Computed values

formula  case  theory  remark  O K-edge onset energy (σ = 0.25 Mb) [eV]  absorption-weighted mean photon energy ⟨E⟩ at the O K edge from 528 to 548 eV [eV]  energy of the sole O K-edge XANES peak [eV]
melt-quenched amorphous InGaZnO4 (quench rate 3 K/ps)  O atom (neighbours Ga at 1.83 Å (which has 4 O), Zn at 1.89 Å (4 O), Ga at 2.00 Å (4 O), In at 2.65 Å (6 O); 2.06 Å from the defect) at an O vacancy (charge +2; the missing O was bonded to 2 Ga and 1 Zn; nearest metals Ga at 1.9 Å, Zn at 1.9 Å, Ga at 2.0 Å, Zn at 3.2 Å and Zn at 3.3 Å), 1 eV smearing, energy calibration from the experimental ZnO peak position  LAK with a full core hole on r2SCAN geometries  such values missed their lab check; a learned potential made the glass  532.42  538.55  534.4